Simulation summary

Zr14N19 in C2/m was studied in r²SCAN, where its volume equals 13.4 Å³/atom.
Within r²SCAN, Zn8Ga4TaSb3N16 in P1 is found to have a volume of 12.4 Å³/atom.